crystal & space group & functional & result \\
\hline
tetragonal InAuZn₂S₄ & I4̄2m & r2SCAN shifted to the HSE06 gap & refractive index at 589 nm (across c) 2.72; refractive index at 589 nm (along c) 2.83 \\
orthorhombic Ba₂GeS₃F₂ & Pnma & r2SCAN shifted to the HSE06 gap & refractive index at 589 nm (along a) 2.13; refractive index at 589 nm (along b) 2.14; refractive index at 589 nm (along c) 2.04 \\
tetragonal MgBaPF & P4/nmm & r2SCAN shifted to the HSE06 gap & refractive index at 589 nm (across c) 2.52; refractive index at 589 nm (along c) 2.43 \\
orthorhombic MoK₂CsS₄ & Fmm2 & r2SCAN+rVV10 shifted to the HSE06 gap & refractive index at 589 nm (along a) 2.26; refractive index at 589 nm (along b) 2.32; refractive index at 589 nm (along c) 2.39 \\